- periclase (MgO), O-site C: DD-RSH-CAM emission width at 300 K (hole capture at charge -1) 0.75 eV